Computed values

crystal & system & functional & remark & distance of the departing oxygen atom from the attacked germanium atom [Å] & interatomic distance from the attacked Ge center to the Cl of the reacting molecule [Å] & distance between the attacking molecule's chlorine and the transferring hydrogen [Å] & distance between the leaving O and the transferred H [Å] \\
\hline
GeO2 with an amorphous structure & reaction Ge-O + HCl → Ge-Cl + H-O of one molecule with one Ge-O bond, after reaction at a typical 1.75 Å bond between the Ge under attack (4 O neighbors) and the leaving O (2 Ge neighbors, bond angle 126°) & r2SCAN+rVV10 & a learned potential made the glass & 3.14 & 2.13 & 3.22 & 0.97 \\